Calculated properties

a-SiO₂ with a surface OH coverage of 4.1 per nm², reaction O-H* + HfCp(NMe2)3 → O-Hf(C5H5)(NMe2)2* + HNMe2 (HfCp(NMe2)3 = (cyclopentadienyl)tris(dimethylamido)hafnium) at a full inhibitor layer of methanesulfonic acid (bound by MeSO3H + OH* → CH3SO3* + H2O; 3.4 per nm²), A = 1.45 nm², P = 10 Pa / transition-state theory on optB88-vdW//r2SCAN+rVV10 (remark: not checked against measurements; from a constrained structure, not a true saddle; one patch of a glass that a learned potential made; the slab has a lower form; with estimated vibrations) / log10 of the rate constant of the reaction from the adsorbed state in s⁻¹ (250 °C): -11.7
bare monoclinic HfO2(-111), ordered monolayer of the alcohol C8H18O (R-OH → RO* + H*, R = octyl, H* on a surface anion), 2.29 molecules per nm², 1 per cell / r2SCAN+rVV10 on rev-vdW-DF2 geometries (remark: not checked against measurements) / reaction energy per molecule (from the uncoated surface and the gas, negative if favourable): -2.31 eV
amorphous indium gallium zinc oxide with an atomic ratio of In:Ga:Zn = 2:1:3, In atom (bonded to 6 O; 3.32 Å from the defect) at an O vacancy (charge 0; the missing O was bonded to 2 In and 1 Zn; nearest metals Zn at 1.7 Å, In at 1.9 Å, In at 2.1 Å, In at 3.3 Å and Zn at 3.5 Å) / HSE06 on r2SCAN geometries (remark: such values missed their lab check, which had only other elements; a learned potential made the glass; it may ionize in a larger cell) / quadrupole coupling C_Q of ¹¹⁵In: -168 MHz
Si, Pd_Si, lowest-energy configuration for each charge state / HSE06 hybrid DFT (remark: the spin is unsure) / transition level above the valence band top at a hydrostatic volume change of -1.5% (0/-1): 0.902 eV / transition level above the valence band top at a hydrostatic volume change of +1.5% (0/-1): 0.901 eV / transition level above the valence band top at +2% biaxial strain in the (001) plane in the most favourable orientation (0/-1): 0.661 eV / transition level above the valence band top at -1% strain under uniaxial stress along [110] in the most favourable orientation (0/-1): 0.841 eV / transition level above the valence band top at +1% strain under uniaxial stress along [110] in the most favourable orientation (0/-1): 0.849 eV
gas-phase reaction NiBr2 + H2 → NiHBr + HBr / transition-state theory on PBE0-D3(BJ) (remark: not checked against measurements; the saddle lies below the separated products; oxidative addition wasn't searched) / log10 of the rate per molecule in s⁻¹ under 100 Pa of the co-reactant (200 °C): -7.3 / log10 of the rate per molecule in s⁻¹ under 100 Pa of the co-reactant (300 °C): -4.5 / log10 of the rate per molecule in s⁻¹ under 100 Pa of the co-reactant (400 °C): -2.9
trimethylindium on clean Pt(111), coverage 0.94 per nm², reacted: split into InCH3 (on Pt) and 2 × CH3 (on Pt), 2 In-C bonds opened / rev-vdW-DF2 / shortest bond from adsorbate In to surface Pt: 2.64 Å
amorphous indium gallium zinc oxide with an atomic ratio of In:Ga:Zn = 5:1:3, In atom (with a share of the trapped electrons; neighbours O at 2.03, 2.23, 2.25, 2.25 and 2.30 Å; nearest metal Zn at 2.79 Å; 2.03 Å from the defect) at an O vacancy (charge 0; the missing O was bonded to 3 In and 1 Zn; nearest metals Zn at 1.6 Å, In at 2.0 Å, In at 2.2 Å, In at 2.4 Å and In at 3.6 Å) / r2SCAN meta-GGA (remark: not checked against measurements; a learned potential made the glass; it may ionize in a larger cell; with the core hole its sign may differ) / initial-state In 1s binding-energy shift (relative to its element's mean in the defect-free film): -0.16 eV / initial-state In 1s binding-energy shift (relative to the same atom without the defect): 0.39 eV
Si-terminated MnP-type NiSi(001) with one adsorbed C atom per cell, cut with its top layer 0.59 Å above the next (Ni) layer, 103 Å² surface cell / r2SCAN + Boltzmann transport (remark: this method missed its lab check on pure metals; the bare face reconstructs in this cell) / diffuseness 1 - p of electron scattering (share of drift momentum lost, 0 if specular): 0.643 / added resistivity times thickness per surface of a thick film (averaged over current directions): 11.36 μΩ cm nm / added resistivity times thickness per surface of a thick film (current along [010]): 14.83 μΩ cm nm / added resistivity times thickness per surface of a thick film (current along [100]): 7.88 μΩ cm nm / diffuse-scattering cross-section per defect: 22.2 Å² / rise in resistivity times thickness over the clean surface's, scaled to one defect per nm²: 3.92 μΩ cm nm
TiSi₂ [Cmcm], random distribution of titanium vacancies, 9% of Ti sites, equivalent to 3.0 per 100 total lattice sites / DFT (PBEsol) / density of states at the Fermi level: 0.27 states/(eV atom)
a vacancy of O at the 180° domain wall on (100) in polar orthorhombic (Pca21) Hf0.5Zr0.5O2, with the tetragonal pattern kept and the polar layers in register, cations ordered in planes that alternate along c, charge 0, defect at (0.25, 0.75, 0.25) of the non-polar parent's cell, 3-fold O site, one defect per 51 Å² of wall, wall moving with oxygen staying in its cation tetrahedron / HSE06 on r2SCAN+rVV10 geometries (remark: not checked against measurements; the wall slides freely from some places; the fixed cell favours places midway through a step; depends on the cell's width) / barrier for the wall to step through the defect (easier direction): 0.072 eV / barrier for the wall to step through the defect (harder direction): 0.084 eV / highest overall climb for the wall to pass the defect (easier direction): 0.430 eV / highest overall climb for the wall to pass the defect (harder direction): 0.431 eV
bare W(110) surface, reaction Hf(OtBu)4 → Hf(OtBu)3* + OtBu* (Hf(OtBu)4 = tetrakis(tert-butoxo)hafnium) at a full inhibitor layer of bis(dimethylamino)dimethylsilane (bound by SiMe2(NMe2)2 → SiC4H12N* + C2H6N*; 1.3 per nm²), 1.48 nm² periodic slab model / r2SCAN+rVV10 (remark: not checked against measurements; from a constrained structure, not a true saddle; the inhibitors move aside, over an unknown barrier) / transition-state energy (relative to the separated reactants): 2.34 eV / activation barrier (from the adsorbed state): 3.26 eV / shift of the transition-state energy by the inhibitor (inhibited less uninhibited surface, each at its best site): 5.25 eV
rocksalt-structured GaN with 4.17% of its cation sites taken by Mg and 4.17% by Hf, cell and ions relaxed to zero stress, single Ga₄₄Mg₂Hf₂N₄₈ SQS cell / DFT (PBEsol) (remark: not checked against measurements) / lattice constant a: 4.244 Å
Ga(CH₃)₂Cl···Ti(CH₃)Cl₃ product complex formed by gas-phase ligand exchange between Ga(CH₃)₃ and TiCl₄, spin-zero state / ωB97X-D3(BJ) / Ga-C distance (bond that the reaction breaks): 4.32 Å / Ga-C Mayer bond order (bond that the reaction breaks): 0.00 / Ti-Cl distance (bond that the reaction breaks): 2.48 Å / Ti-Cl Mayer bond order (bond that the reaction breaks): 0.61 / Ga-Cl distance (bond that the reaction forms): 2.34 Å / Ga-Cl Mayer bond order (bond that the reaction forms): 0.52
the reaction Rh(CH2CHCH)* → Rh* + CH2CHCH* on Si-terminated MnP-type RhSi(011) (axes b < a < c) / harmonic transition-state theory on optB88-vdW//rev-vdW-DF2 (remark: the same calculation in rev-vdW-DF2 missed its lab check on barriers; DFT didn't follow the whole path) / log10 of the forward rate constant in s⁻¹ (200 °C): 9.7 / log10 of the forward rate constant in s⁻¹ (300 °C): 10.3 / log10 of the forward rate constant in s⁻¹ (400 °C): 10.7 / log10 of the backward rate constant in s⁻¹ (300 °C, per site at unit coverages): 12.1
Ge–Sn bond oxidation in GeF₃-SnH₃ (GeSn cluster model) by aqueous H₂O₂, 3 extra explicit H2O, [etchant] = 1 M, multistep oxidation pathway / LC-ωPBE-D3(BJ)/SMD//B3LYP-D4 (remark: this method missed its lab check; the change with temperature is unreliable) / log10 of the Eyring rate per bond in s⁻¹ (80 °C, 1 mol/L of etchant): -7.3
amorphous In-Zn oxide (In:Zn = 1:1), Zn atom (bonded to 4 O; 2.54 Å from the defect) at an O vacancy holding two H (charge +2; as one H on metal and a hydroxyl; the missing O was bonded to 3 In and 1 Zn; nearest metals Zn at 1.9 Å, In at 2.2 Å, In at 2.2 Å, In at 2.7 Å and Zn at 3.3 Å) / r2SCAN meta-GGA (remark: such values missed their lab check; a learned potential made the glass; the structure isn't a minimum in HSE06) / quadrupole coupling C_Q of ⁶⁷Zn: 9.7 MHz / field-gradient asymmetry η: 0.33
(111)-oriented SrF₂ surface, reaction Sr* + F* + Sn(acac)2(g) → Sr(acac)* + SnF(acac)(g) at a top Sr atom (originally bonded to 7 F), in-plane supercell area: 1.29 nm2 / HSE06-D3(BJ)//r2SCAN+rVV10 (remark: not checked against measurements) / reaction energy of the ligand's uptake: 0.10 eV
C [Fd3̄m], under [100] uniaxial tensile stress / r2SCAN meta-GGA / strain energy (at 30% tensile strain): 1327.2 meV/atom / strain energy (at 32.5% tensile strain): 1516.2 meV/atom / strain energy (at 35% tensile strain): 1710.3 meV/atom / strain energy (at 37.5% tensile strain): 1908.1 meV/atom / strain energy (at 40% tensile strain): 2107.7 meV/atom / strain energy (at 42.5% tensile strain): 2306.5 meV/atom
PH₃* → PH₂* + H* on the Mo/N-terminated β-Mo₂N(001) surface / harmonic transition-state theory on RPBE//rev-vdW-DF2 (remark: the saddle is mainly another motion than the bond's breaking) / log10 of the forward rate constant in s⁻¹ (200 °C): 10.2 / log10 of the forward rate constant in s⁻¹ (300 °C): 10.5 / log10 of the forward rate constant in s⁻¹ (400 °C): 10.6 / log10 of the backward rate constant in s⁻¹ (300 °C, per site at unit coverages): 3.9 / log10 of the reaction probability per collision from the gas (300 °C): -0.1
amorphous In-Ga-Zn oxide (In:Ga:Zn = 10:1:1), O atom (bonded to 3 In and 1 Zn; 3.22 Å from the defect) at an O vacancy (charge +2; the missing O was bonded to 2 In and 1 Zn; nearest metals In at 2.1 Å, Zn at 2.2 Å, In at 2.6 Å, In at 3.3 Å and In at 3.4 Å) / r2SCAN meta-GGA (remark: not checked against measurements; a learned potential made the glass; without the cell's charged background, about 0.2 eV higher per unit of positive charge; with the core hole its sign may differ) / initial-state O 1s binding-energy shift (relative to its element's mean in the defect-free film): -0.28 eV / initial-state O 1s binding-energy shift (relative to the same atom without the defect): 0.28 eV
imidazole adsorbed on TiN(111), with a full layer of O in the places of the next N, and H on one O in three, adsorbed as the whole molecule, 1.08 per square nanometre / r2SCAN+rVV10 (remark: an idealized termination) / net Bader charge on the adsorbate: 0.08 e / work function change on adsorption: -0.79 eV
amorphous In-Ga-O with In:Ga = 2:1, O atom (bonded to 1 In and 2 Ga; 3.65 Å from the defect) at interstitial H (charge +1; as a hydroxyl; nearest metals In at 2.5 Å, In at 2.6 Å, Ga at 2.6 Å, In at 2.6 Å and In at 2.7 Å) / r2SCAN meta-GGA (remark: not checked against measurements; a learned potential made the glass; without the cell's charged background, about 0.2 eV higher per unit of positive charge; with the core hole its sign may differ) / initial-state O 1s binding-energy shift (relative to its element's mean in the defect-free film): -0.68 eV / initial-state O 1s binding-energy shift (relative to the same atom without the defect): 0.07 eV
Ge–H bond cleavage by F⁻ in the germanium cluster model GeH(GeH₃)F–H in aqueous solution, 3 added explicit waters, c(etchant) = 1 mol/L, along the associative path / ωB97M-V/SMD//B3LYP-D4 (remark: this method missed its lab check; a lower path may exist; ωB97M-V's barriers for Ge and SiGe are far above those from measured etch rates) / Gibbs energy barrier at 25 °C (largest rise from the reactants or any minimum reached first): 163.2 kJ/mol / log10 of the Eyring rate per bond in s⁻¹ (25 °C, 1 mol/L of etchant): -15.8 / log10 of the second-order Eyring rate constant per bond in L mol⁻¹ s⁻¹ (25 °C, dilute limit): -15.8
InGaZnO₄ (amorphous, low density, 5.53 g/cm³), Ga atom (neighbours O at 1.83, 1.85, 1.89 and 1.90 Å; nearest metal Ga at 2.66 Å; 2.74 Å from the defect) at an O vacancy (charge +2; the missing O was bonded to 1 In, 2 Ga and 1 Zn; nearest metals In at 2.4 Å, Ga at 2.5 Å, Zn at 2.5 Å, Ga at 2.7 Å and Ga at 3.3 Å) / HSE06 ΔSCF on r2SCAN geometries (remark: not checked against measurements; a learned potential made the glass; without the cell's charged background, about 0.2 eV higher per unit of positive charge) / core-level Ga 2p binding-energy shift (relative to its element's mean in the defect-free film): 0.46 eV
gas-phase dissociative ionization e⁻ + Si(OMe) → Si + OCH3⁺ (rearranged) + 2 e⁻ / B2GP-PLYP-D3(BJ)//ωB97X-D3(BJ) (remark: not checked against measurements) / thermochemical threshold energy at 0 K: 11.72 eV
a free-standing (100) film of 8 cation layers cut from polar orthorhombic (Pca21) ZrO2, polar axis c, bare / r2SCAN+rVV10 (remark: not checked against measurements) / spacing between cation layers 1 and 2 (counted from the surface, mean of both faces): 2.670 Å / spacing between cation layers 2 and 3 (counted from the surface, mean of both faces): 2.658 Å / spacing between cation layers 3 and 4 (counted from the surface, mean of both faces): 2.647 Å / spacing between cation layers 4 and 5 (counted from the surface, mean of both faces): 2.644 Å
ZrO₂ with the monoclinic P21/c structure, Ga acceptors on 6.25% of the cation sublattice, O-site vacancies (1.56%) providing charge compensation, εxx = εyy = +2% referred to the polar phase's (001) plane, this phase's own lowest-energy orientation, one SQS realization, Zr₃₀Ga₂O₆₃ / DFT (PBEsol) (remark: not checked against measurements) / shortest edge of the pseudocubic cell: 5.137 Å / middle edge of the pseudocubic cell: 5.142 Å / longest edge of the pseudocubic cell: 5.352 Å
θ-TaN(0001), with a full layer of NH in the places of the next N, reaction N-H* + HfCl4 → N-HfCl3* + HCl (first ligand exchange), 0.89 nm² cell / r2SCAN+rVV10 (remark: this method missed its lab check on barriers; its electronic state is in doubt) / activation barrier (from the adsorbed state): 0.43 eV / reverse barrier (from the adsorbed products): 0.52 eV / overall barrier (largest rise from any state to a later one, desorption included): 0.47 eV
AlH₂Br(a) → AlH₂(a) + Br(a) on the Al-terminated (110) face of Al₃Ti / RPBE//rev-vdW-DF2 / activation barrier from the adsorbed reactant: 0.27 eV / energy of the transition state relative to the gas-phase reactant: -1.18 eV
polar dissociation of an isolated ZrF₄(C₂H₄) molecule to ZrF₃(C₂H₄)⁺ and F⁻ by electron impact / B2GP-PLYP-D3(BJ)//ωB97X-D3(BJ) (remark: not checked against measurements) / thermochemical threshold energy at 0 K: 9.72 eV
D022-TiGa3 [I4/mmm] / r2SCAN + Boltzmann transport with electron-phonon scattering (remark: this method missed its lab check on Hall coefficients for a constant mean free path) / ordinary weak-field Hall coefficient at 295 K (negative if electron-like) (field along a): -0.141 ×10⁻¹⁰ m³/C / ordinary weak-field Hall coefficient at 295 K (negative if electron-like) (field along c): 1.84 ×10⁻¹⁰ m³/C / ordinary weak-field Hall coefficient at 295 K (negative if electron-like) (averaged over directions): 0.518 ×10⁻¹⁰ m³/C / phonon-limited Hall mobility at 295 K (from the means over directions): 4.4 cm²/(V s)
bare Ru(0001), reaction Ru(EtCp)(dmpd) → C14H19Ru* + H* (by C-H scission; Ru(EtCp)(dmpd) = (2,4-dimethylpentadienyl)(ethylcyclopentadienyl)ruthenium) at a full inhibitor layer of aniline (bound by aniline → C6H6N* + ½ H2; 1.9 per nm²), 1.57 nm² cell, gas at 10 Pa / transition-state theory on rev-vdW-DF2//r2SCAN+rVV10 (remark: not checked against measurements; with estimated vibrations) / Arrhenius activation energy of the reaction from the adsorbed state (250 °C): 0.28 eV / log10 of the rate constant of the reaction from the adsorbed state in s⁻¹ (250 °C): 11.3 / log10 of the reverse rate constant in s⁻¹ (250 °C): 7.1 / log10 of the reaction probability per collision (250 °C): -0.3